Simulation summary

Within r2SCAN, CNb2S MAX phase is found to have an E_f of -0.9 eV atom⁻¹.

Within r2SCAN, BiO3Sc [Pnma, #62] is found to have an E_f of -2.5 eV atom⁻¹.

Within r2SCAN, AlLi2Sn [P4/mmm, #123] is found to have an E_f of -0.2 eV atom⁻¹.

AlLiO6Te2 [P2_1, #4] was studied in r2SCAN, where its E_f equals -1.8 eV atom⁻¹.

Within r2SCAN, GaLiMg6 [Amm2, #38] is found to have an E_f of -0.1 eV atom⁻¹.

Cu2Se4SnSr [Ama2, #40] was studied in r2SCAN+rVV10, where its E_f equals -0.8 eV atom⁻¹.

Within r2SCAN+rVV10, Hf2RbSe6 [Immm, #71] is found to have an E_f of -1.3 eV atom⁻¹.

Within r2SCAN+rVV10, GePtTe [P2_13, #198] is found to have an E_f of -0.5 eV atom⁻¹.